Sr2MgH6, slab model of the (10-10) surface, thickness: approx. 9 Å, indexing: ordered cell, substitution: I for outermost H by GGA-PBE → IP 5.12 eV
wurtzite copper monochloride (P6_3mc, #186), (11-20) surface, d_slab = 9.3 Å by GGA-PBEsol → CBM depth below vacuum 3.95 eV
3R-MoSe2 (R3m), sheet, 1 layer by PBE0@PBE → CBM depth below vacuum 3.05 eV
ordered Si0.5Ge0.5 (P3m1, #156), (11-20) surface, 3.9-Å-thick slab passivated with hydrogen by GGA-PBE → CBM depth below vacuum 2.85 eV